We ran DFT (PBEsol) on bromine incorporated on the selenium sublattice (4-fold site) in Ba2Fe4S3Se3 (space group Amm2) (1/6 substitution) and found that its density of states within about 0.4 eV of the Fermi level is 0.726 states/eV per atom, its spin polarisation near the Fermi level is -12.72 %, its net spin moment of the cell is 21.53 μB and its largest spin moment on one atom is 2.671 μB.
We ran DFT (PBEsol) on a neutral In vacancy (next to 1 As and 3 Sb) in In4BAs2Sb3 (space group Cm) (30-atom cell) and found that its density of states within about 0.4 eV of the Fermi level is 0.234 states/eV per atom.
When CoNi3Si8 (space group Pmmm) is calculated with LDA (VWN), the density of states within about 0.4 eV of the Fermi level is 0.184 states/eV per atom.
We ran DFT (PBEsol) on a neutral titanium vacancy in TiNbC2 (titanium niobium carbide) (space group R-3m) (supercell size: 28 atoms) and found that its density of states within about 0.4 eV of the Fermi level is 0.275 states/eV per atom.
We ran WC on NbVN2 (niobium vanadium nitride) (space group P-6m2) and found that its density of states within about 0.4 eV of the Fermi level is 0.225 states/eV per atom.
When gallium incorporated on the aluminum sublattice (site 2 of 3) in MoAl2 intermetallic (space group Cmmm) (1/36 substitution) is calculated with DFT (PBE), the density of states within about 0.4 eV of the Fermi level is 0.666 states/eV per atom.
We ran DFT (PBE) on a neutral silicon vacancy (9-fold site) in NbReSi (niobium rhenium silicide) (space group P31m) (supercell size: 27 atoms) and found that its density of states within about 0.4 eV of the Fermi level is 0.457 states/eV per atom.
We ran DFT (PBE) on phosphorus incorporated on the silicon sublattice in Si4Ge3C (space group P-43m) (1/16 substitution) and found that its density of states within about 0.4 eV of the Fermi level is 0.151 states/eV per atom.
When a neutral phosphorus vacancy in LiFeP (lithium iron phosphide) (space group P4/nmm) (supercell size: 24 atoms) is calculated with DFT (PBEsol), the density of states within about 0.4 eV of the Fermi level is 0.540 states/eV per atom, the spin polarisation near the Fermi level is -29.33 %, the net spin moment of the cell is 5.572 μB and the largest spin moment on one atom is 1.565 μB.
When NiCu2 intermetallic (space group Fmmm) is calculated with r2SCAN+rVV10, the density of states within about 0.4 eV of the Fermi level is 0.675 states/eV per atom.
We ran DFT (PBE) on a neutral C vacancy in Ge4SiC (space group P3m1) (24-atom cell) and found that its density of states within about 0.4 eV of the Fermi level is 0.190 states/eV per atom.
When boron incorporated on the carbon sublattice in SiC (space group I4/mmm) ((001)-oriented, in-plane biaxial strain of +2%, 1 of 16 sites doped) is calculated with DFT (LDA), the density of states within about 0.4 eV of the Fermi level is 0.170 states/eV per atom.
When HfTi2TaSi8 (space group Pm) is calculated with DFT (r2SCAN), the density of states within about 0.4 eV of the Fermi level is 0.335 states/eV per atom.
When TiTaRuCo intermetallic (space group P4mm) is calculated with DFT (LDA), the density of states within about 0.4 eV of the Fermi level is 1.089 states/eV per atom and the largest spin moment on one atom is 0.001 μB.
When aluminum incorporated on the silicon sublattice (site 1 of 2) in Pd6GeSi2 (space group P3) (1/6 substitution) is calculated with DFT (r2SCAN), the density of states within about 0.4 eV of the Fermi level is 0.248 states/eV per atom.
We ran DFT (PBEsol) on indium incorporated on the tin sublattice in ordered Sn0.25Si0.25Ge0.5 (space group Pmn2_1) (1/8 substitution) and found that its density of states within about 0.4 eV of the Fermi level is 0.097 states/eV per atom.